{"formula": "scission of the germanium–oxygen bond in Ge(OH)3-OSiH3 (a molecular model for the oxide of SiGe) by H2SO4 in water", "case": "associative route in 1 M pre-associated etchant with 3 extra explicit solvent waters", "xc": "ωB97M-V/SMD//B3LYP-D4", "remark": "this method missed its lab check", "Gibbs energy barrier at 25 °C (largest rise from the reactants or any minimum reached first) [kJ/mol]": 40.9, "log10 of the Eyring rate per bond in s⁻¹ (25 °C, 1 mol/L of preassociated etchant)": 5.6}